Calculated properties

formula, case, theory, remark, quadrupole coupling C_Q of ¹⁷O [MHz]
reduced-density amorphous InGaZnO4 (ρ = 4.75 g cm⁻³), "O atom (bonded to 3 Ga; 3.99 Å from the defect) at an O vacancy holding one H (charge -1; as H on metal; the missing O was bonded to 1 In, 2 Ga and 1 Zn; nearest metals Ga at 1.9 Å, Ga at 2.2 Å, In at 2.3 Å, Ga at 2.9 Å and Zn at 3.0 Å)", HSE06 on r²SCAN geometries, "such values missed their lab check; a learned potential made the glass; metals trap two of the electrons, and in HSE06 such forms are almost never as stable as charge +1", 5.29